SnWO5 (Pm); PBE (remark: doubtful: it includes the strain energy of another functional's geometry); formation energy -1.78 eV per atom